At the r2SCAN on HSE06 geometries level, As on Si's site next to Zn on Si's site in diamond cubic Si (space group Fd-3m) (charge +1, spin 1, about C3v symmetry, nucleus: Si with 4 Si at 2.35 to 2.36 Å, 7.7 Å from the atom with the most spin, mean of 6 alike) (remark: the ground state is unsure; probably depends on the cell's size; the isotropic part lacks core polarization) shows an isotropic part of the ²⁹Si hyperfine tensor of -2.14 MHz and an A_dip(²⁹Si) (A∥ = A_iso + 2A_dip) of -1.11 MHz.